Within PBEsol ΔSCF on HSE06 geometries, an O atom (bonded to 3 Al at 1.77 to 2.01 Å; 4.1 Å from the defect's centre; 4.1 Å into the amorphous Al2O3 from the interface) at an O vacancy (charge +2; 5.2 Å into the amorphous Al2O3 from the interface) in a stack of amorphous Al2O3 on amorphous InGa3Zn2O8 (remark: atoms' shifts narrowly missed their lab check; one small model of the interface; includes this model's interface dipole) is found to have a core-level O 1s binding-energy shift (relative to the mean line inside the amorphous InGa3Zn2O8 without the defect) of 0.62 eV, an initial-state part of the O 1s shift (relative to the mean line inside the amorphous InGa3Zn2O8 without the defect) of -0.23 eV and a final-state (screening) part of the O 1s shift (relative to the mean line inside the amorphous InGa3Zn2O8 without the defect) of 0.85 eV.

Within LDA on r²SCAN+rVV10 geometries, a vacancy of Pb at the 180° domain wall on (100) in tetragonal PbTiO3 (with a and b clamped to SrTiO3, charge -2, defect at (0, 0, 0) of the non-polar parent's cell, one defect per 65 Å² of wall, wall moving held flat) (remark: not checked against measurements; uncorrected for its images' field, which can attract the wall; may not be converged with the cell's length) is found to have a barrier for the wall to step through the defect (easier direction) of 0.273 eV, a barrier for the wall to step through the defect (harder direction) of 0.401 eV, a highest overall climb for the wall to pass the defect (easier direction) of 0.557 eV and a highest overall climb for the wall to pass the defect (harder direction) of 0.558 eV.

Within r²SCAN+rVV10, 1T-HfS2 monolayer, free-standing, with adjacent upper-face and lower-face S vacancies at minimum separation and one K atom (transition state for permeation through the layer) is found to have a deformation energy of the sheet of 2.78 eV.

MoOCl3* → MoOCl2* + Cl* on Mo(321) was studied in harmonic transition-state theory on RPBE//rev-vdW-DF2 (remark: it probably has a faster way to split; no saddle, as the path falls straight to the products), where its log10 of the forward rate constant in s⁻¹ (200 °C) equals 12.0, its log10 of the forward rate constant in s⁻¹ (300 °C) equals 12.1, its log10 of the forward rate constant in s⁻¹ (400 °C) equals 12.2, its log10 of the backward rate constant in s⁻¹ (300 °C, per site at unit coverages) equals 4.0 and its log10 of the reaction probability per collision from the gas (300 °C) equals 0.0.

an isolated pair of neutral Si and Co atoms (lowest electronic state found, the interaction energy over the bare nuclei's repulsion) was studied in scalar-relativistic r²SCAN (remark: not checked against measurements), where its screening function (0.5 Å apart) equals 0.0689, its screening function (0.6 Å apart) equals 0.0477 and its screening function (0.7 Å apart) equals 0.0332.

AlMe2Cl adsorbed on a free monolayer of MoSe2 (adsorbed as the whole molecule, 0.66 per square nanometre) was studied in r²SCAN+rVV10 (remark: not checked against measurements), where its adsorption energy (against half a free [AlMe2Cl]2 molecule) equals 0.14 eV.

the gas-phase ion-pair formation e⁻ + Et2O → CH3CHOCH2CH3⁺ + H⁻ + e⁻ (parent molecule: diethyl ether) was studied in ωB97M-V//ωB97X-D3(BJ) (remark: not checked against measurements), where its thermochemical threshold energy at 0 K equals 9.29 eV.

V_Ga-H_i in ZB GaAs (charge -1, spin 1/2, about Cs symmetry, nucleus: As with 4 Ga at 2.45 to 2.49 Å, 4.16 Å from the atom with the most spin, mean of 2 alike) was studied in DFT-HSE06 (remark: probably depends on the cell's size; the isotropic part lacks core polarization; in a test radical the isotropic part was over 25% off the all-electron value), where its principal ⁷⁵As hyperfine value (smallest in size) equals -0.28 MHz, its principal ⁷⁵As hyperfine value (middle in size) equals -1.15 MHz and its principal ⁷⁵As hyperfine value (largest in size) equals 49.2 MHz.

Within HSE06 ΔSCF on r²SCAN+rVV10 geometries, a C atom (bonded to H, N and C) of intact adsorbed pyrrole on (-111)-oriented monoclinic HfO2 after surface hydroxylation (2.3 × 10¹⁴ terminal and 2.3 × 10¹⁴ bridging OH groups/cm²) (adsorption density 0.76 nm⁻²) (remark: not checked against measurements) is found to have a core-level C 1s binding-energy shift (relative to C bonded to H, N and C in gaseous pyrrole) of -0.42 eV.

HCOO on Ir(111) (supercell area of 1.03 nm²) was studied in rev-vdW-DF2, where its mean formation energy per adsorbate (1.0 per nm², against H2O(g), CH4(g) and H2(g)) equals 1.11 eV, its mean formation energy per adsorbate (2.9 per nm², against H2O(g), CH4(g) and H2(g)) equals 1.06 eV, its mean formation energy per adsorbate (4.8 per nm², against H2O(g), CH4(g) and H2(g)) equals 1.04 eV, its mean formation energy per adsorbate (5.8 per nm², against H2O(g), CH4(g) and H2(g)) equals 1.04 eV, its mean formation energy per adsorbate (6.8 per nm², against H2O(g), CH4(g) and H2(g)) equals 1.04 eV and its mean formation energy per adsorbate (7.8 per nm², against H2O(g), CH4(g) and H2(g)) equals 1.04 eV.

the gas-phase ion-pair formation e⁻ + SnH2(OMe2) → SnH2⁻ + Me2O⁺ + e⁻ was studied in ωB97M-V//ωB97X-D3(BJ) (remark: not checked against measurements), where its thermochemical threshold energy at 0 K equals 9.24 eV.

an isolated neutral Na–Pd atom pair (lowest-lying electronic state obtained) was studied in scalar-relativistic r²SCAN, where its highest occupied orbital energy (0.2 Å apart) equals -5.04 eV, its highest occupied orbital energy (0.25 Å apart) equals -4.92 eV, its highest occupied orbital energy (0.3 Å apart) equals -4.81 eV, its highest occupied orbital energy (0.35 Å apart) equals -4.67 eV, its highest occupied orbital energy (0.4 Å apart) equals -3.79 eV and its highest occupied orbital energy (0.45 Å apart) equals -4.34 eV.

CH3CN_ads on nickel (111) was studied in detailed balance with unit sticking on RPBE//rev-vdW-DF2 (remark: the same calculation in rev-vdW-DF2 missed its lab check on binding energies), where its log10 of the desorption rate constant in s⁻¹ (200 °C) equals 11.6, its log10 of the desorption rate constant in s⁻¹ (300 °C) equals 12.5 and its log10 of the desorption rate constant in s⁻¹ (400 °C) equals 13.1.

Within one-shot HSE06 on r²SCAN+rVV10 orbitals and geometries, a free-standing (110) film of 10 cation layers cut from zinc blende (F-43m) AlN (indexed on a 4.4 × 4.4 × 4.4 Å cell, 2×2 cell, with 3 HF taken up on each face per 54 Å² cell) (remark: not checked against measurements; sensitive to the arrangement of H; the k-mesh can miss a band edge) is found to have an ionisation energy (mean of both faces) of 7.66 eV, an electron affinity (mean of both faces) of 3.83 eV and a calculated band gap (counting any surface states) of 3.83 eV.

Within PBE0-D3(BJ)//ωB97X-D3(BJ), the Si(NCO)2 + NCO dissociation channel of the isolated Si(NCO)3 molecule (remark: not checked against measurements) is found to have a bond dissociation energy at 0 K of 3.40 eV.

gaseous CoS2 (name: cobalt disulfide) was studied in ωB97M-V//ωB97X-D3(BJ) (remark: not checked against measurements; a ground state's spin is unsure), where its vertical ionization energy equals 9.22 eV, its adiabatic ionization energy (the cation is rearranged) equals 6.86 eV, its vertical electron affinity equals 3.23 eV, its adiabatic electron affinity equals 3.33 eV and its anion vertical detachment energy equals 3.42 eV.

An H atom (of a hydroxyl; nearest O at 0.972 and 2.23 Å; its O has Zn at 2.03 Å (which has 4 O), Zn at 2.12 Å (4 O), Zn at 2.13 Å (4 O)) at interstitial H (charge +1; as a hydroxyl; nearest metals Zn at 2.5 Å, Zn at 2.5 Å, Zn at 2.5 Å, Zn at 2.9 Å and Ga at 2.9 Å) in amorphous Ga-Zn oxide (Ga:Zn = 1:2) was studied in HSE06 on r²SCAN geometries (remark: such values missed their lab check, which had only other elements; a learned potential made the glass), where its quadrupole coupling C_Q of ²H equals 0.282 MHz and its field-gradient asymmetry η equals 0.03.

Within LAK on r²SCAN geometries, the nearest metal to an H on metal at interstitial H (charge -1) in reduced-density amorphous InGaZnO4 (ρ = 5.24 g cm⁻³) (remark: such values missed their lab check; a learned potential made the glass; most sites probably have a lower form) is found to have a size of the quadrupole coupling C_Q of ⁷¹Ga (mean over 10 sites where that is Ga) of 25.7 MHz, a size of the quadrupole coupling C_Q of ⁷¹Ga (lowest of 10 sites where that is Ga) of 7.2 MHz, a size of the quadrupole coupling C_Q of ⁷¹Ga (highest of 10 sites where that is Ga) of 46.4 MHz, a scatter (1σ) of the size of the quadrupole coupling C_Q of ⁷¹Ga (over 10 sites where that is Ga) of 12.3 MHz, a size of the quadrupole coupling C_Q of ⁷¹Ga (mean over the 5 sites where it's bonded to 3 O and 1 H) of 27.1 MHz and a size of the quadrupole coupling C_Q of ⁷¹Ga (mean over the 5 sites where it's bonded to 4 O and 1 H) of 24.3 MHz.

A surface Ru atom (bonded to 9 Ru, and to S of the adsorbate; 1.2 Å below the adsorbate-free surface's top heavy atom) beside intact adsorbed PhSH on (0001) face of ruthenium with 25% of its hcp hollows filled by oxygen in a 2×2 superstructure (adsorption density 0.99 nm⁻²) was studied in r²SCAN ΔSCF on r²SCAN+rVV10 geometries (remark: its lab check passed, but had no case like this; at best metastable, as a reacted form is lower), where its core-level Ru 3d5/2 binding energy (from the Fermi level, calibrated to one measured line) equals 279.63 eV, its core-level Ru 3d5/2 binding-energy shift (relative to the substrate's own line) equals -0.36 eV, its initial-state part of the Ru 3d5/2 shift (relative to the substrate's own line) equals -0.37 eV and its final-state (screening) part of the Ru 3d5/2 shift (relative to the substrate's own line) equals 0.01 eV.

a (110) slab in vacuum with 5 cation layers cleaved from bulk rock-salt GaN (space group Fm-3m) (bare surfaces) was studied in r²SCAN on r²SCAN+rVV10 geometries (remark: not checked against measurements), where its energy of the crystal that it was cut from relative to the bulk wurtzite (P63mc) phase equals 929.5 meV per cation.

Within rev-vdW-DF2, the reaction Mo((CH3)3CN)2(N(CH3)2)2(g) + 4 SiH2I2(g) → MoSi2(s) + 2 CH3C(CH2)CH3(g) + 2 SiI4(g) + 2 CH3NCH2(g) + 6 H2(g) + N2(g) (remark: this method missed its lab check, putting depositions too far uphill) is found to have an electronic reaction energy of 2.17 eV, a reaction free energy with each gas at 1 bar (200 °C) of -3.49 eV, a reaction free energy with each gas at 1 bar (300 °C) of -4.49 eV and a reaction free energy with each gas at 1 bar (400 °C) of -5.50 eV.

a t-ZrO2 (101) slab in vacuum (P42/nmc, 2 cation layers) (orientation given in the axes of a 3.6 × 3.6 × 5.2 Å cell, both faces clean) was studied in r²SCAN+rVV10 (remark: not checked against measurements), where its mean cation Bader charge in cation layer 1 (counted from the surface, mean of both faces) equals 2.67 e.

gaseous Zr(N(SiH3)2)(N(CH3)2)3 was studied in ωB97X-D3(BJ), where its dipole moment equals 2.61 D.

Within scalar-relativistic r²SCAN, an isolated pair of neutral Ne and Cs atoms (lowest electronic state found, classical scattering by the repulsive part of the potential, by centre-of-mass energy) (remark: not checked against measurements; the basis may hold a barely bound electron too tightly) is found to have a momentum-transfer cross section (at 3000 eV) of 0.497 Å².

Within LAK on r²SCAN geometries, an O atom (bonded to 1 In and 2 Ga; 3.83 Å from the defect) at an O vacancy holding two H (charge +2; as one H on metal and a hydroxyl; the missing O was bonded to 3 In; nearest metals In at 1.8 Å, In at 2.2 Å, In at 2.3 Å, In at 3.7 Å and In at 3.7 Å) in amorphous ternary oxide containing indium and gallium in a mole ratio of 3 to 1 (remark: such values missed their lab check; a learned potential made the glass) is found to have a quadrupole coupling C_Q of ¹⁷O of 5.38 MHz.

Within r²SCAN+rVV10//rev-vdW-DF2, an adlayer of NH3 on the Si termination of NiSi2(111) (supercell area of 1.15 nm²) (remark: not checked against measurements) is found to have a mean adsorption energy per adsorbate (negative if bound) (0.9 per nm²) of -0.95 eV, a mean adsorption energy per adsorbate (negative if bound) (3.5 per nm²) of -0.67 eV, a mean adsorption energy per adsorbate (negative if bound) (4.3 per nm²) of -0.54 eV and a mean adsorption energy per adsorbate (negative if bound) (5.2 per nm²) of -0.42 eV.

the gas-phase addition pathway from MoOF4 + NH3 to Mo(NH2)(OH)F4 was studied in CCSD(T)//ωB97X-D3(BJ) (remark: not checked against measurements), where its reaction enthalpy at 298 K equals 69.3 kJ/mol.

Within r²SCAN with semicore states, an O atom (bonded to 3 In and 1 Zn at 1.95 to 2.29 Å) in amorphous In-Ga-Zn-O (In:Ga:Zn = 3:1:2) (defect-free, melt-quenched sample 7) (remark: such values missed their lab check; a learned potential made the glass) is found to have a quadrupole coupling C_Q of ¹⁷O of -1.94 MHz.

interstitial H in amorphous In-Zn oxide (In:Zn = 2:1) (168-atom sample no. 1, Fermi level at the conduction band minimum, against ½H2) was studied in HSE06 (relaxed in HSE06) (remark: a learned potential made the glass; not checked against measurements), where its formation energy at the most stable site (charge +1) equals -1.40 eV and its formation energy at the most stable site (charge -1, counting only the hydride at -1) equals 1.04 eV.

Within r²SCAN on HSE06 geometries, C_Si-V_Si in 4H-SiC (4H polytype, charge -2, spin 1, on the hexagonal site of Si and the quasi-cubic site of Si, about C1 symmetry, nucleus: C with 4 Si at 1.87 to 1.90 Å, 2.92 Å from the atom with the most spin, mean of 2 alike) (remark: in a test radical the isotropic part was over 25% off the all-electron value) is found to have an isotropic ¹³C hyperfine coupling a of 11.4 MHz and an axial ¹³C hyperfine coupling b (A∥ = a + 2b) of 1.83 MHz.

Within ωB97M-V//ωB97X-D3(BJ), the gas-phase ion-pair formation e⁻ + CoCp(CO) → Co(CO)⁺ + Cp⁻ + e⁻ (remark: not checked against measurements; unsure, as CCSD(T) disagrees) is found to have a thermochemical threshold energy at 0 K of 8.65 eV.

Within transition-state theory on rev-vdW-DF2//r²SCAN+rVV10, tetrakis(dimethylamido)hafnium adsorbed on a full inhibitor layer of trimethoxy(phenyl)silane (bound by SiPh(OMe)3 → SiC9H13O3* + ½ H2; 1.3 per nm²) on W (110), bare (A = 1.48 nm², P = 10 Pa) (remark: not checked against measurements; with estimated vibrations) is found to have a log10 of the equilibrium fractional coverage by the intact molecule, ignoring reactions (250 °C) of -7.1.